Simulation summary

| formula | space group | system | functional | remark | ionization energy [eV] |
|---|---|---|---|---|---|
| (100)-oriented orthorhombic In2Al3P3As2 surface | No. 44 | 8.1 Å thick | r2SCAN+D3(BJ)-ATM | - | 5.57 |
| Mg3ZnO4 | Cm | (010) surface, 4.9 Å film | HSE06 | - | 6.42 |
| trigonal manganese tin fluoride (Mn2SnF6) | No. 162 | (11-20) surface, 5.5 Å thick | r2SCAN+rVV10 | - | 5.66 |
| (010)-oriented monoclinic Pb3S2Se surface | No. 11 | 4.2 Å thick | HSE06 | - | 5.21 |
| HgC4N2H4Br2 | C2/m | (100) surface, 11.9 Å film | HSE06 | doubtful: this method may have relaxed the cell to another structure than the given one | 6.88 |
| MgCd4S3Te2 | I-4m2 | (100) surface, 8.6 Å film | r2SCAN+D3(BJ)-ATM | - | 5.68 |
| monoclinic rubidium silver mercury selenide (RbAgHgSe2) | No. 12 | (010) surface, 8.8 Å thick | HSE06 | - | 4.71 |
| (11-20)-oriented trigonal Li2Nb2Se3S surface | No. 156 | 8.6 Å thick | PBEsol | - | 4.29 |